Simulation summary

At the DFT-HSE06 level, V2Cu4RbCsS8 in Pm, monoclinic shows a mean Rb–neighbor distance (19 nearest neighbors) of 4.005 Å and a mean Cs–neighbor distance (19 nearest neighbors) of 4.013 Å.